Q: What does optB88-vdW give for W3Si4 (I4/mmm) (+3.38% shear strain between [110] and [001])?
A: The density of states within about 0.2 eV of the Fermi level is 0.183 states/eV per atom.